| Formula | Symmetry | Functional | B$_0$ [GPa] |
|---|---|---|---|
| FeBe$_3$ intermetallic | Pm-3m | r2SCAN | 154 |
| lithium yttrium sulfide Li$_5$YS$_4$ | P2/m | r2SCAN | 49 |
| lutetium scandium sulfide Lu$_3$ScS$_6$ | R3 | r2SCAN | 83 |
| barium strontium niobium oxide Ba$_3$SrNb$_2$O$_9$ | P-3m1 | r2SCAN | 97 |
| NaLa2RuO6 | P21/c | r2SCAN | 116 |
| La3Cu28ZrO48 | Fmm2 | r²SCAN+U | 200 |
| ZnCo2O4 | Fd-3m | r2SCAN | 230 |
| Ta$_4$MoFe intermetallic | P4/mmm | r2SCAN | 219 |
| zirconium antimonide Zr$_5$Sb$_4$ | P6$_3$/mcm | r2SCAN | 113 |
| Fe$_3$Co intermetallic | P4/mmm | r²SCAN+rVV10 | 206 |
| Hg8Cd7TcTe8S8 | P1 | r2SCAN | 47 |
| LaPt4B | P6/mmm | r2SCAN | 192 |
| hafnium titanium nitride Hf$_2$TiN | C222$_1$ | r2SCAN | 162 |
| calcium tin fluoride CaSnF$_6$ | R-3 | r²SCAN+U | 7 |
| KIr2O6 | P-31m | r2SCAN | 59 |
| strontium nickel boride SrNi$_3$B | Imma | r²SCAN+rVV10 | 111 |
| Hg2BeTe3 | Cc | r²SCAN+rVV10 | 48 |
| Fe$_3$O$_8$Si$_2$ | P2$_1$/c | r2SCAN | 130 |
| lanthanum iridium oxide La$_6$Ir$_2$O | P2$_1$/c | r²SCAN+rVV10 | 56 |
| As$_4$GeSnZn$_2$ | I-4 | r²SCAN+rVV10 | 68 |
| bismuth indium selenide BiIn$_3$Se$_2$ | I4/mmm | r²SCAN+rVV10 | 54 |
| Hf2Sb3Te | Pnnm | r²SCAN+rVV10 | 89 |
| LaRhHg2 | Cmcm | r2SCAN | 76 |
| copper nickel oxide CuNi$_3$O$_6$ | P-1 | r2SCAN | 110 |